Computed values

When a Co atom (bonded to 4 C, and to N and 2 Ta of the surface) of intact adsorbed CoCp2 on bare, distorted (100) surface of cubic TaN (surface coverage 0.65 nm⁻²) is calculated with RPBE ΔSCF on r²SCAN+rVV10 geometries (remark: its lab check passed, but had no case like this; the thin slab distorts; the surface is metastable, as it has a lower form; partly dissociated, with a bond stretched by over 18%; the slab is probably too thin, so it may be 0.4 eV off; its calibration, in a metal, may not carry over; less sure for a transition metal in a compound), the E<sub>B</sub>(Co 2p3/2) (E<sub>F</sub> = 0, calibrated to one experimental line) is 778.03 eV.

We ran r²SCAN+rVV10 on a Cl atom (bonded to Zr, and to Hf of the surface) of intact adsorbed ZrCl4 on monoclinic HfO<sub>2</sub>(-111) fluorinated to 18.3 F atoms/nm² (surface coverage 0.76 nm⁻²) (remark: the surface is metastable, as it has a lower form; partly dissociated, with a bond stretched by over 18%) and found that its bonded Cl–Zr distance is 2.84 angstrom, its length of the Cl-Hf bond to the substrate is 2.53 angstrom and its height above the topmost non-hydrogen atom of the adsorbate-free surface is 0.5 angstrom.

When an ordered monolayer of the amine C12H27N (R-NH2 → RNH2*, R = dodecyl) on pristine (111) facet of Pt (2-molecule cell, 4.28 molecules/nm²) is calculated with rev-vdW-DF2 (remark: not checked against measurements), the SAM formation energy per molecule vs the unfunctionalized surface and gas-phase precursor (negative if exothermic) is -1.92 eV, the monolayer formation energy per unit area from the uncoated surface and the gas (negative if favourable) is -8.2 eV/nm² and the bare-surface work function Φ<sub>0</sub> is 5.99 eV.

We ran r²SCAN+rVV10//rev-vdW-DF2 on the reaction Mo(C6H6)2* + O* → Mo(C6H6)* + cyclo[CH(O)CHCHCHCHCH]* on Mo(321) (remark: the same calculation in rev-vdW-DF2 missed its lab check; an adsorbate's ring lies on the surface, and has nearly left its metal; the barrier may be far too high, as the path may not begin at the reactant's lowest pose; only an estimate, as no saddle converged) and found that its E<sub>a</sub> relative to separately adsorbed reactants is 2.67 eV.

When aqueous [CeF2(H2O)7]²⁺ (tricapped trigonal prismatic, singlet) is calculated with ωB97M-V/SMD//B3LYP-D4 with no outer waters, the highest occupied MO energy is -12.269 eV, the LUMO energy (may be a diffuse state) is -2.339 eV, the solvation energy ΔE<sub>solv</sub> in implicit solvent is -1040.8 kJ/mol and the dipole moment about the center of mass is 21.18 D.

When an O atom (bonded to 3 Ga; 2.92 Å from the defect) at an O vacancy (charge 0; the missing O was bonded to 3 Ga; nearest metals Ga at 1.7 Å, Ga at 1.7 Å, Ga at 2.1 Å, Ga at 3.1 Å and Ga at 3.2 Å) in non-crystalline Ga<sub>2</sub>O<sub>3</sub> is calculated with r2SCAN (remark: such values missed their lab check; a learned potential made the glass; the sign means little, as η is near 1), the nuclear quadrupole coupling constant C_Q of ¹⁷O is -5.18 MHz and the EFG tensor asymmetry is 0.98.

We ran TASK on r²SCAN geometries on 4H-SiC (P63mc) with S on 1.56% of the C sites (7.6×10²⁰ cm⁻³) (periodic array of neutral dopants, site beside 4 Si (hexagonal), at the undoped r2SCAN lattice, site symmetry m, no spin-orbit coupling) (remark: not checked against measurements; another form is close in energy, and other methods may prefer it) and found that its ΔE<sub>VBM</sub> (doped minus undoped, host cores aligned) is -0.029 eV, its spectral weight retained by the valence band edge is 97 %, its sulfur character of the valence band edge is 1.3 %, its ΔE<sub>CBM</sub> (doped minus undoped, host cores aligned) is -0.030 eV, its unfolded spectral weight of the conduction band minimum is 79 % and its atom-projected weight of S at the conduction band edge E<sub>C</sub> is 1.8 %.

We ran DLPNO-CCSD(T)/CBS//B3LYP-D4 plus ωB97M-V/SMD solvation on the Si-C bond-breaking step in wet etching of low-k SiCOH (modeled by the Si(CH<sub>3</sub>)(OH)<sub>2</sub>-CH<sub>3</sub> cluster) by aqueous OH⁻ (3 additional explicit H₂O, etchant at 1 mol L⁻¹, associative reaction path) (remark: this method missed its lab check; B3LYP-D4 and ωB97M-V disagree, so the saddle may be misplaced) and found that its overall free-energy barrier ΔG‡ (25 °C, largest climb from the reactants or any earlier minimum) is 136.7 kJ/mol and its log10 of the pseudo-first-order Eyring rate constant per bond in s⁻¹ at 25 °C and 1 mol/L etchant is -11.2.

We ran DD-PBE0 on HSE06 geometries on C on Si's site next to O on C's site in 3C-SiC (space group F-43m) (3C polytype, charge +1, spin 1/2, about C3v symmetry, nucleus: Si with 4 C at 1.87 to 1.92 Å, 2.67 Å from the atom with the most spin, mean of 3 alike) (remark: the isotropic part lacks core polarization) and found that its ²⁹Si isotropic hyperfine coupling constant is -43.4 MHz and its anisotropic part b of the silicon-29 hyperfine interaction (where A∥ = a + 2b) is -3.10 MHz.

When an O vacancy with added OH near the interface of Si4O5N2 on Si(001) (0.3 Å into the amorphous Si4O5N2 from interface 1) is calculated with HISS (remark: one site in one model; a lower structure may be missing; a nearby site is lower; a lower state of another sort isn't counted; its depth differs with its charge; not checked against measurements), the E<sub>bind</sub> (> 0 for bound) with respect to free OH•, E<sub>F</sub> at VBM(Si) is 3.88 eV.

We ran HSE06 on r²SCAN geometries on an In atom (bonded to 5 O; to 6 O without the defect; 2.18 Å from the defect) at an O vacancy (charge +2; the missing O was bonded to 1 In and 2 Ga; nearest metals Ga at 1.9 Å, In at 2.2 Å, Ga at 2.3 Å, Ga at 3.2 Å and Ga at 3.3 Å) in amorphous InGaO_x (In/Ga = 1/5) (remark: such values missed their lab check, which had only other elements; a learned potential made the glass) and found that its ¹¹⁵In nuclear quadrupole coupling constant (C_Q) is -146 MHz.

We ran r²SCAN ΔSCF on r²SCAN+rVV10 geometries on an O atom (in a molecule with no bond to the surface; bonded to C and Si; one of 3 alike) of intact adsorbed (3-aminopropyl)triethoxysilane on hydroxylated α-Al2O3(0001), with 15.3 bridging OH per nm² (coverage 0.73 per nm²) (remark: its lab check passed, but had no case like this) and found that its O 1s core ionization energy (relative to the vacuum level of the surface with no adsorbate, calibrated using one experimental peak) is 537.20 eV, its E<sub>B</sub>(O 1s) − E<sub>B</sub>(substrate O 1s) is 2.96 eV, its initial-state part of BE(O 1s) − BE(substrate O 1s) is 2.26 eV and its final-state term of ΔE<sub>B</sub>(O 1s) relative to the substrate peak is 0.70 eV.

When adsorbed atomic I on the (111) surface of Cu (space group Fm-3m) (unreconstructed, with the B step (close-packed, with a triangular microfacet), on the vicinal (332) surface with terraces 11.7 Å wide, one I per 7.6 Å of step, with I at the step, bonded to 1 Cu of the step's edge and 1 Cu of the terrace) is calculated with PBEsol (remark: not checked against measurements; on a coarse k-mesh; may be a saddle), the site energy referenced to the most favourable position at the step is 0.24 eV.

When the reaction Hf(CH3O)(MeCp)2(CH3)(NH2)* → Hf(CH3O)(MeCp)2(CH3)* + NH2* on Hf/N-terminated HfN(100) is calculated with rev-vdW-DF2 (remark: this method missed its lab check), the forward barrier E<sub>a</sub>,fwd, referenced to the adsorbed reactant is 1.09 eV.

We ran rev-vdW-DF2 on Al(N(CH3)2)(hfac) adsorbed on Al/Cu-terminated θ-CuAl2(101) (hfac: hexafluoroacetylacetonate) (remark: this method missed its lab check) and found that its formation energy with respect to solid Al and gas-phase CH<sub>4</sub>, NH<sub>3</sub>, H<sub>2</sub>O, HF and H<sub>2</sub> is 7.31 eV.

When the band of the antisymmetric Si-H stretch of SiH2 bonded to two Si (one mode per cell) at the reacting site after the step Si2H6(g) → Si2H5* + H* (at two neighbouring top atoms (bare Si and bare Si)) on otherwise H-passivated (111) surface of Si (cell area 1.2 nm²) is calculated with rev-vdW-DF2 (remark: the product may have lower forms), the ω<sub>harm</sub> is 2114 cm-1.